| compound | space group | system | theory | remark | net spin magnetic moment per cell [μB] | maximum atom-resolved spin moment [μB] |
|---|---|---|---|---|---|---|
| FePS | P2<sub>1</sub>/c | Mn atom occupying a Fe lattice site, 1 in 12 | DFT (LDA) | - | 0.993 | 0.810 |
| In4Ga3As6Sb | R3m | neutral Sb-on-In antisite (site 4 of 4), 42-atom cell | DFT-PBEsol | doubtful | 0.247 | 0.041 |
| chalcopyrite-type CuPN<sub>2</sub> | - | Ge atom occupying a N lattice site, 5% Ge | DFT-PBEsol | - | 0.978 | 0.108 |
| M-type YTaO<sub>4</sub> | - | Ba atom occupying an Y lattice site, 1 in 4 | TASK | - | 1 | 0.437 |
| InGa2P3 | Pmn21 | neutral Ga-on-P antisite (next to 4 Ga), 24-atom cell | GAM | doubtful: the moment doesn't fit the electron count, so bands are partly filled on this k-mesh | 0.783 | 0.117 |
| BeGePAs | I2<sub>1</sub>2<sub>1</sub>2<sub>1</sub> | neutral P monovacancy, 64-atom cell | SOGGA | doubtful | 0.497 | 0.064 |
| CaMn<sub>2</sub>Bi<sub>2</sub> intermetallic | P-3m1 | neutral Mn on the Bi site, 30-atom cell | rMS-RPBEl | doubtful: the moment doesn't fit the electron count, so bands are partly filled on this k-mesh | 4.303 | 4.242 |
| GaAl6P7 | R3 | neutral Al vacancy (site 2 of 2), 28-atom cell | vdW-DF2 | - | 3 | 0.267 |